When C incorporated on the Al sublattice in cubic In3AlAs4 (space group No. 215) (an ordered alloy) is calculated with DD-RSH-CAM, the r_min(C–As), charge state q = +1 is 2.08 Å and the distance of the C atom from the lattice site, charge +1 is 0.03 Å. We ran r2SCAN-D4//ωB97X-D3(BJ) on gaseous Mo(CO)(N2) (name: carbonyl(dinitrogen)molybdenum) (remark: the singlet is spin-contaminated, so the true gap may differ much; a ground state's spin is unsure) and found that its ΔE_elec(singlet − quintet) is 0.37 eV. When an isolated neutral I–Bi atom pair (lowest electronic state found, relative to the separate atoms) is calculated with scalar-relativistic LDA (remark: not checked against measurements; lacks spin-orbit coupling, which matters here), the interatomic potential at 1.2 Å is 164.5 eV, the interatomic potential at 1.3 Å is 110.1 eV, the interatomic potential at 1.4 Å is 74.40 eV, the interatomic potential at 1.5 Å is 50.41 eV, the interatomic potential at 1.6 Å is 33.91 eV and the interatomic potential at 1.8 Å is 14.28 eV. When MgCp2 adsorbed on bare monoclinic ZrO2(-111) (coverage 0.75 per nm², intact) is calculated with r2SCAN+rVV10 (remark: partly dissociated, with a bond stretched by over 18%), the E_def(surface) is 1.37 eV, the energy cost of distorting the adsorbate from its free geometry to its adsorbed geometry is 3.02 eV, the interaction energy (E_int) of the distorted fragments, adsorbate and surface is -6.44 eV and the change in nonlocal dispersion energy on adsorption is -0.77 eV. When the gas-phase reaction Al(hfac)I2 → AlI2 + hfac (hfac: hexafluoroacetylacetonate) is calculated with RPBE//PBE0-D3(BJ) (remark: not checked against measurements), the reaction enthalpy at 298 K is 463.1 kJ mol⁻¹. When the reaction Ru(tmm)(CO)3 → Ru(tmm)(CO)2* + CO (Ru(tmm)(CO)3 = tricarbonyl(trimethylenemethane)ruthenium) at a full inhibitor layer of methanesulfonic acid (bound by MeSO3H + OH* → CH3SO3* + H2O; 3.4 per nm²), less one molecule per cell, on amorphous SiO2 with 4.1 OH per nm² (1.45 nm² cell) is calculated with r2SCAN+rVV10 (remark: one patch of a glass that a learned potential made; the slab has a lower form), the Bader atomic charge of the O atom taking part in the reaction, at the transition state is -1.67 e, the Bader atomic charge of the Ru atom taking part in the reaction, at the transition state is 0.84 e and the Bader atomic charge of the C atom taking part in the reaction, at the transition state is 1.22 e. We ran r2SCAN with half a core hole on an O atom (neighbours In at 2.17 Å (which has 6 O), In at 2.18 Å (5 O), In at 2.19 Å (5 O), In at 2.24 Å (6 O)) in amorphous In-Ga-Zn-O (In:Ga:Zn = 2:1:1) (defect-free, quenched sample 3, 1 eV broadening, energy scale calibrated to ZnO's measured peak) (remark: such values missed their lab check; a learned potential made the glass) and found that its oxygen K-edge XAS onset (0.25 Mb cross-section threshold) is 531.39 eV, its absorption-weighted mean photon energy ⟨E⟩ at the O K edge from 528 to 548 eV is 538.46 eV, its location of the 1st of 3 maxima in the O K-edge absorption cross-section is 533.2 eV, its O K-edge XAS peak position (peak 2 of 3) is 535.0 eV and its O K-edge absorption peak energy (3rd of 3 peaks) is 539.1 eV. When Ru (space group Fm-3m) (in tension along [111], other stresses relaxed) is calculated with RPBE (remark: past the first instability in r2SCAN), the σ_true at 5% tensile strain is 23.2 GPa, the σ_true at 7.5% tensile strain is 31.6 GPa, the σ_true at 10% tensile strain is 37.9 GPa, the σ_true at 12.5% tensile strain is 42.2 GPa, the σ_true at 15% tensile strain is 44.8 GPa and the σ_true at 17.5% tensile strain is 45.9 GPa. When an O atom (bonded to 2 Ga and 1 Zn; to 2 Ga and 2 Zn without the defect; 2.44 Å from the defect) at an O vacancy holding two H (charge +2; as one H on metal and a hydroxyl; the missing O was bonded to 2 Ga and 1 Zn; nearest metals Ga at 1.7 Å, Ga at 1.9 Å, In at 4.0 Å, Ga at 4.0 Å and Zn at 4.2 Å) in InGaZnO4 in a low-density amorphous state at 5.24 g/cm³ is calculated with LAK on r2SCAN geometries (remark: such values missed their lab check; a learned potential made the glass; the sign means little, as η is near 1), the ¹⁷O quadrupolar coupling constant C_Q is -4.07 MHz. When Sr on Si's site in 4H-SiC (space group P63mc) (4H polytype, quasi-cubic (k) Si site, charge -2, no free-carrier scattering, averaged over directions) is calculated with PBEsol (partly with r2SCAN force constants) + T-matrix and Boltzmann transport (remark: the same calculation in r2SCAN missed its lab check on dopants that give free carriers; the defect's scattering is probably a little low; may not be converged in the phonon mesh; rough, as it's largely extrapolated to long waves; from a small supercell, whose images affect the defect strongly), the phononic thermal conductivity at 300 K with 1 × 10²¹ defects per cubic centimetre is 41.7 W/mK. When Si incorporated on the P sublattice in 3C-GaP (with the pure elements as reservoirs) is calculated with r2SCAN with HSE06 band edges (remark: not checked against measurements), the formation energy for EF in the middle of the band gap is 1.45 eV and the equilibrium charge state for a mid-gap Fermi level is -1 e. When the reaction O-Hf(NEtMe)3* + OH → O-Hf(NEtMe)2(OH)* + NEtMe (ligand's substitution by a radical; following O-H* + Hf(NEtMe)4 → O-Hf(NEtMe)3* + HNEtMe; the grafted Hf is bonded to two O of the surface) on hydroxylated monoclinic HfO2(-111) with 2.3×10¹⁴ cm⁻² terminal and 2.3×10¹⁴ cm⁻² bridging OH groups (1.31 nm² cell) is calculated with ωB97M-V//r2SCAN+rVV10 (remark: not checked against measurements), the E(separated products) − E(separated reactants) is -1.77 eV and the reaction energy for the lowest-energy site found, between separated reactants and separated products is -1.90 eV. When the gas-phase reaction TaF4(NMe2) → TaHF4 + MeN=CH2 is calculated with PBE0-D3(BJ) (remark: not checked against measurements; the saddle lies below the separated products), the one-step activation enthalpy at 298 K is 191.8 kJ mol⁻¹ and the single-step entropy of the transition state relative to the reactants at 298 K and 1 bar is -5 J/(mol K). We ran r2SCAN + T-matrix and Boltzmann transport on Cu at an interstitial site in cubic BN (charge +1, no free-carrier scattering, 1e20 defects/cm³) (remark: this method missed its lab check on dopants that give free carriers; the defect's scattering is probably a little low) and found that its average rate of phonon scattering by defects at 3 THz from bond-stiffness changes alone is 6.6 ns⁻¹, its average rate of phonon scattering by defects at 4 THz from bond-stiffness changes alone is 35 ns⁻¹, its average rate of phonon scattering by defects at 6 THz from bond-stiffness changes alone is 680 ns⁻¹, its average rate of phonon scattering by defects at 8 THz from bond-stiffness changes alone is 250 ns⁻¹, its average rate of phonon scattering by defects at 12 THz from bond-stiffness changes alone is 160 ns⁻¹ and its average rate of phonon scattering by defects at 16 THz from bond-stiffness changes alone is 170 ns⁻¹. When the etch step (*Si)2GeCl2 → the surface without it + GeCl2(g) (GeCl2 leaving; once the site has reacted with 1 Cl2) on Si0.5Ge0.5(100)-(2×1), with one Cl on each dimer atom (at a site where one Ge atom starts bonded to Cl at 2.14, Cl at 2.24, Si at 2.37, Si at 2.46 Å, 1.22 nm² cell) is calculated with HSE06-D3(BJ)//r2SCAN+rVV10 (remark: not checked against measurements; includes the strain of a crowded layer; one random arrangement of the alloy), the reaction energy to the adsorbed products, before desorption is 0.86 eV. We ran RPBE ΔSCF on r2SCAN+rVV10 geometries on an F atom (in F5Mo; bonded to Mo; one of 2 alike) of reacted MoF6 (split into F4Mo (on Ni and Si) and 2 × F (on Si)) on clean (010)-oriented NiSi surface (Pnma convention, b shorter than a and c) (coverage 0.89 per nm²) (remark: its lab check passed, but had no case like this; the thin slab distorts; the surface is metastable, as it has a lower form; other products may be lower) and found that its BE(F 1s) relative to the Fermi edge with single-line experimental calibration is 683.60 eV. When the reaction [C5H7O2]* + HfCl4 → Cl* + [C5H7O2]HfCl3* at a full inhibitor layer of acetylacetone (enol) (bound by Hacac + OH* → C5H7O2* + H2O; 3.6 per nm²) on amorphous Al2O3 with 7.2 OH/nm² (1.11 nm² cell) is calculated with r2SCAN+rVV10 (remark: an unconfirmed saddle; one patch of a glass that a learned potential made; the slab has a lower form), the d(Hf–O) of the reacting pair at the TS is 2.31 Å, the d(Cl–Al) of the reacting pair at the TS is 2.57 Å, the d(Hf–Cl) of the reacting pair at the TS is 2.50 Å and the d(O–Al) of the reacting pair at the TS is 2.40 Å. When an O atom (neighbours Ga at 1.83 Å (which has 3 O), Zn at 2.04 Å (4 O), Zn at 2.12 Å (4 O), Zn at 2.21 Å (3 O); 2.49 Å from the defect) at an O vacancy (charge 0; the missing O was bonded to 1 Ga and 3 Zn; nearest metals Zn at 1.4 Å, Zn at 1.6 Å, Zn at 2.0 Å, Ga at 2.5 Å and Zn at 2.9 Å) in amorphous In-Ga-Zn-O (In:Ga:Zn = 1:3:6) (1 eV broadening, energy scale calibrated to ZnO's measured peak) is calculated with LAK with a full core hole on r2SCAN geometries (remark: such values missed their lab check; a learned potential made the glass), the oxygen K-edge XAS onset (0.25 Mb cross-section threshold) is 531.20 eV, the absorption-weighted mean photon energy ⟨E⟩ at the O K edge from 528 to 548 eV is 538.37 eV, the location of the 1st of 4 maxima in the O K-edge absorption cross-section is 533.4 eV, the O K-edge XAS peak position (peak 2 of 4) is 537.0 eV, the O K-edge absorption peak energy (3rd of 4 peaks) is 539.7 eV and the position of the 4th of 4 absorption peaks at the O K edge is 545.4 eV. We ran a collision-limit estimate on ωB97M-V//PBE0-D3(BJ) on the gas-phase reaction WH6 → WH5 + H (remark: not checked against measurements) and found that its upper bound on log10(k∞/s⁻¹) at 200 °C is -11.9, its upper bound on log10(k∞/s⁻¹) at 300 °C is -6.7 and its upper bound on log10(k∞/s⁻¹) at 400 °C is -3.1. We ran r2SCAN on a Ga atom (bonded to 4 O; to 5 O without the defect; 2.57 Å from the defect) at an O vacancy (charge +2; the missing O was bonded to 1 In, 1 Ga and 2 Zn; nearest metals Zn at 2.1 Å, Zn at 2.1 Å, In at 2.4 Å, Ga at 2.6 Å and In at 3.0 Å) in amorphous In-Ga-Zn-O (In:Ga:Zn = 2:1:3) (remark: such values missed their lab check; a learned potential made the glass) and found that its C_Q(⁷¹Ga) is 24.9 MHz and its quadrupolar asymmetry is 0.76. When [Y(H2O)8]³⁺(aq) + C3H2O4²⁻(aq) ⇌ [Y(C3H2O4)(H2O)5]⁺(aq) + 3 H2O (ligand, in any protonation state: malonate) is calculated with PBE0-D3(BJ)/SMD//B3LYP-D4 with no outer waters (remark: the same calculation in ωB97M-V/SMD missed its lab check; the method's mean absolute error on like measurements is 8.8 log units), the log10 of the stability constant at 25 °C is 16.0. We ran r2SCAN on Si (Fd-3m) doped with 0.463 at.% substitutional Ga (2.3×10²⁰ cm⁻³) (periodic array of neutral dopants, at the undoped r2SCAN lattice, no spin-orbit coupling) (remark: not checked against measurements) and found that its doping-induced valence band edge shift (aligned at the host cores) is 0.053 eV, its Bloch spectral weight of the VB edge is 95 %, its Ga character of the VBM is 2.6 %, its conduction-band shift ΔEc relative to the undoped crystal, aligned at the host cores is 0.018 eV, its spectral weight retained by the conduction band edge is 99 % and its atom-projected weight of Ga at the conduction band edge EC is 0.4 %. When a Ga atom (bonded to 4 O at 1.79 to 1.94 Å) (the higher in coupling of 2 such) in gallium zinc oxide (amorphous, 1 Ga per 5 Zn) (defect-free, quenched sample 2) is calculated with HSE06 on r2SCAN geometries (remark: such values missed their lab check; a learned potential made the glass; the sign means little, as η is near 1), the C_Q(⁷¹Ga) is -20.7 MHz. When the reaction SiCl2F* → SiClF* + Cl* on Si-terminated NbSi2(10-12) is calculated with rev-vdW-DF2, the TS Si···Cl distance (bond cleavage) is 2.44 Å, the modulus of the imaginary harmonic frequency of the transition structure on a rigid slab is 59 cm^-1, the net Bader charge of the adsorbate at the transition state is -0.64 e and the ΔZPE‡ (forward) is -0.01 eV.